Computed values

Crystal, Space group, Method, Result
In3Ga2AlP6, "Cm, No. 8", r2SCAN+D3(BJ), mean electron effective mass 0.24 m_e
ScGa2Y3N6, Cm, PET-MAD-S 1.6 (machine-learned potential), lowest optical phonon at the zone centre (negative if imaginary) 101.6 cm⁻¹